First-principles data

Task: estimate the r2SCAN-D4//ωB97X-D3(BJ) result for the gas-phase dissociative electron attachment e⁻ + ReS2 → ReS⁻ + S (remark: not checked against measurements).
Answer: thermochemical threshold at 0 K 3.49 eV

Task: estimate the r2SCAN+rVV10//rev-vdW-DF2 result for CH3C(O)CHCHCHC* → CH2C(O)CHCHCHC* + H* on Rh(211) (remark: not checked against measurements; the slab's lower magnetic state isn't used).
Answer: energy change of the surface reaction, each species adsorbed on its own -0.11 eV